Computed values

Formula	Symmetry	System	Functional	Remark	Substitution energy E_sub [eV]
La2YSb2	P4/mbm, no. 127	silicon-for-antimony substitution (Si_Sb), sublattice concentration 1/16	r2SCAN	-	1.11
Sc2AlSi2	P4/mbm, no. 127	germanium-for-aluminum substitution (Ge_Al), sublattice concentration 1/6	r²SCAN+SOC	-	0.99
CoPtNiAl3	P4/mmm, no. 123	silver-for-platinum substitution (Ag_Pt), sublattice concentration 1/8	r2SCAN	-	1.90
CaSb2 (calcium diantimonide)	Fddd, no. 70	gallium-for-antimony substitution (Ga_Sb) (next to 4 Ca and 8 Sb), sublattice concentration 1/16	HSE06	-	0.41
Ti6PdIn	Pm-3, no. 200	gold-for-palladium substitution (Au_Pd), sublattice concentration 1/4	LDA	doubtful: it includes the strain energy of another functional's geometry	-0.30
PdIn2	C2/m, no. 12	germanium-for-indium substitution (Ge_In) (11-fold site), sublattice concentration 1/24	PBEsol	-	0.26
Al6C3N2	R-3m, no. 166	selenium-for-nitrogen substitution (Se_N), sublattice concentration 1/8	BLYP	doubtful: it includes the strain energy of another functional's geometry	3.63
GaAlNSb	Cc	As substituting for N, 1 in 8	HSE06	-	0.34
Bi3Sb3S2Te7	P1, no. 1	iodine-for-tellurium substitution (I_Te) (site 1 of 7), sublattice concentration 1/14	mBEEF	doubtful: it includes the strain energy of another functional's geometry	0.12
BaH5O3Br	P4/nmm, no. 129	sulfur-for-bromine substitution (S_Br), sublattice concentration 1/4	rVV10	-	2.82
Zn3Si3WO12	R3, no. 146	mercury-for-zinc substitution (Hg_Zn), sublattice concentration 1/6	r2SCAN	-	2.75
MnNiN2	I-42d	Mg substituting for Ni, 1 in 8	SevenNet-0 (machine-learned potential)	-	-1.23
HfRu2Si2	I4/mmm, no. 139	gallium-for-silicon substitution (Ga_Si), sublattice concentration 1/10	PBEsol	-	1.37
BaAg2BiP	P4/nmm, no. 129	gold-for-silver substitution (Au_Ag) (4-fold site), sublattice concentration 1/16	r2SCAN	-	0.03
Ca5Pd2Ge	Fmmm, no. 69	nickel-for-palladium substitution (Ni_Pd), sublattice concentration 1/8	r2SCAN	-	1.48
LuBiO4	C2/c, no. 15	sulfur-for-oxygen substitution (S_O) (3-fold site), sublattice concentration 1/16	LAK	doubtful: it includes the strain energy of another functional's geometry	3.30
zinc-blende SiGe	F-43m	Se substituting for Ge, 1 in 27	r2SCAN	doubtful	1.51
CaNi4O8	R-3m, no. 166	boron-for-oxygen substitution (B_O) (site 1 of 2), sublattice concentration 1/16	r2SCAN	doubtful	0.91
WSTe	P-6m2	Cl substituting for Te, 1 in 8	PET-OMAD-S+D3(BJ) (machine-learned potential)	-	-0.61
V3Mo4	R-3, no. 148	hafnium-for-molybdenum substitution (Hf_Mo) (next to 2 Mo and 6 V), sublattice concentration 1/16	PET-OMAD-S (machine-learned potential)	-	0.52
TiSn3SSe7	Pm, no. 6	antimony-for-selenium substitution (Sb_Se) (site 3 of 7), sublattice concentration 1/14	PET-OMat-S+D3(BJ) (machine-learned potential)	doubtful: a label or description may not fit the structure that was computed	0.94
K2AuSb	Cmcm, no. 63	cadmium-for-gold substitution (Cd_Au), sublattice concentration 1/8	vdW-DF-C09	doubtful: it includes the strain energy of another functional's geometry	0.75
wolframite-type GaTaO4	P2/c	Br substituting for O (next to 2 Ga and 1 Ta), 1 in 16	MACE-MPA-0 (machine-learned potential)	-	4.66
Au3Ag7In2	P2/m, no. 10	tin-for-indium substitution (Sn_In), sublattice concentration 1/4	LDA	doubtful: it includes the strain energy of another functional's geometry	0.01